Simulation summary

At the DFT-r2SCAN level, BaSrPt₂In₄ [P-1] (remark: doubtful: it includes the strain energy of another functional's geometry) shows an excess enthalpy over a mechanical mixture of Cmcm BaPtIn₂ and Cmcm SrPtIn₂ of 6.023 meV atom⁻¹.